DFT results

Sc-Cu-Ga compound Sc4CuGa3 in R-3m, no. 166 by r2SCAN meta-GGA → compression modulus 88 GPa